Simulation summary

We ran GGA-PBEsol on a neutral missing Sb atom (V_Sb) in NaSbTe2 (space group R-3m) (supercell size: 28 atoms, reference: pure elements) and found that its formation energy is 2.48 eV.
We ran WC on a neutral N interstitial in HfVN2 (space group P3m1) (under +2.4% of biaxial strain in the (0001) plane, 36-atom cell, from the pure elements) (remark: doubtful: it includes the strain energy of another functional's geometry) and found that its formation energy is 2.25 eV.
We ran GGA-PBEsol on a neutral missing O atom (V_O) (next to 2 Ge and 1 Ti) in TiSnGe2O8 (space group Cmmm) (supercell size: 24 atoms, reference: pure elements) and found that its formation energy is 4.42 eV.
When a neutral Cl vacancy (6-fold site) in Li6ZnCl8 (space group Fm-3m) (30-atom cell, from the pure elements) is calculated with MACE-MPA-0+D3(BJ) (machine-learned potential), the formation energy is 3.57 eV.
When a neutral missing In atom (V_In) (site 2 of 3) in InGaN2 (space group P3m1) (supercell size: 36 atoms, reference: pure elements) is calculated with PET-OMat-S (machine-learned potential), the formation energy is 5.75 eV.
When a neutral missing W atom (V_W) (next to 3 S and 3 Te) in W2SSeTe2 (space group P3m1) (supercell size: 24 atoms, reference: pure elements) is calculated with PET-MAD-S 1.6 (machine-learned potential) (remark: doubtful: it includes the strain energy of another functional's geometry), the formation energy is 2.70 eV.
When a neutral missing Si atom (V_Si) in SiGe (space group C2/m) (Si-rich limit, 36-atom supercell under -1% (11-20) biaxial strain ({110} of the parent cubic lattice)) is calculated with PET-OMAD-S (machine-learned potential), the formation energy is 2.11 eV.
When neutral antisite Zr on the Si sublattice (Zr_Si) in beta-zirconium monosilicide (space group Cmcm) (28-atom cell, Zr-rich growth conditions) is calculated with GGA-PBE, the formation energy is 2.13 eV.
We ran r2SCAN meta-GGA on neutral antisite Al on the Sc sublattice (Al_Sc) (site 3 of 3) in Sc5Al3N8 (space group P-6m2) (supercell size: 48 atoms, reference: pure elements) and found that its formation energy is 0.63 eV.
When neutral antisite Nb on the Ta sublattice (Nb_Ta) in Li2TaNbO6 (space group R3) (supercell size: 40 atoms, reference: pure elements) is calculated with SevenNet-0 (machine-learned potential), the formation energy is 1.17 eV.
When a neutral Se interstitial in WMo3Se8 (space group P-6m2) (36-atom cell, from the pure elements) is calculated with GGA-PBE (remark: doubtful: it includes the strain energy of another functional's geometry), the formation energy is 3.36 eV.
We ran PET-OMat-S (machine-learned potential) on neutral antisite Au on the Pb sublattice (Au_Pb) in MgYAuPb (space group I-4m2) (biaxially strained by -1% in the (001) plane, supercell of 32 atoms, pure-element chemical potentials) and found that its formation energy is -1.16 eV.
We ran MACE-MPA-0 (machine-learned potential) on a neutral missing Cd atom (V_Cd) (site 3 of 5) in Cd5ZnSSe5 (space group P3m1) (supercell size: 36 atoms, reference: pure elements) and found that its formation energy is 2.40 eV.
We ran GGA-PBE on the neutral H interstitial (H_i) in alpha-zirconium (supercell size: 36 atoms, reference: pure elements) (remark: doubtful: it includes the strain energy of another functional's geometry) and found that its formation energy is -0.36 eV.
When neutral antisite Al on the In sublattice (Al_In) (site 1 of 2) in In3Al2GaN6 (space group Cm) (supercell size: 36 atoms, reference: pure elements) is calculated with PET-OMat-S (machine-learned potential), the formation energy is -3.18 eV.
When the neutral H interstitial (H_i) in tetratantalum hafnium pentacarbide (HfTa4C5) (space group C2/m) (supercell size: 30 atoms, reference: pure elements) is calculated with PET-OMat-S (machine-learned potential), the formation energy is 1.78 eV.
When a neutral missing P atom (V_P) in CsSbP2O8 (space group P-3) (supercell size: 36 atoms, reference: pure elements) is calculated with PBEsol+D3 (remark: doubtful: it includes the strain energy of another functional's geometry), the formation energy is 10.12 eV.
When a neutral Te vacancy (next to 4 Ca and 2 Pb) in CaPbTe2 (space group P4/mmm) (32-atom cell, from the pure elements) is calculated with WC (remark: doubtful: it includes the strain energy of another functional's geometry), the formation energy is 3.48 eV.
When a neutral B vacancy (V_B) (7-fold site) in α-elemental boron (supercell size: 48 atoms, reference: pure elements) is calculated with GGA-PBE (remark: doubtful: it includes the strain energy of another functional's geometry), the formation energy is 3.14 eV.
When the neutral H interstitial (H_i) in Hf3ZrS8 (space group P-3m1) (supercell size: 36 atoms, reference: pure elements) is calculated with GGA-PBE (remark: doubtful: it includes the strain energy of another functional's geometry), the formation energy is 0.88 eV.
We ran rev-vdW-DF2 on neutral antisite Sb on the Ge sublattice (Sb_Ge) (site 1 of 2) in ScGe2SbTe5 (space group P3m1) (supercell size: 36 atoms, reference: pure elements) and found that its formation energy is 0.77 eV.
We ran PET-OMAD-S+D3(BJ) (machine-learned potential) on a neutral missing S atom (V_S) in a sheet of tungsten(IV) sulfide (WS2) (36-atom supercell at +1.2% equibiaxial in-plane strain, tungsten-rich environment) and found that its formation energy is 2.30 eV.
When a neutral missing Au atom (V_Au) in cubic Laves phase NaAu2 (24-atom cell, Na-rich growth conditions) is calculated with GGA-PBEsol (remark: doubtful: it includes the strain energy of another functional's geometry), the formation energy is 0.91 eV.
When a neutral Sb self-interstitial (Sb_i) in Al4As3Sb (space group Cm) (+1.2% biaxial epitaxial strain on (10-10) (ordered-phase indexing), 32-atom simulation cell, elemental phases as reference) is calculated with r2SCAN+D4 (remark: doubtful: it includes the strain energy of another functional's geometry), the formation energy is 3.71 eV.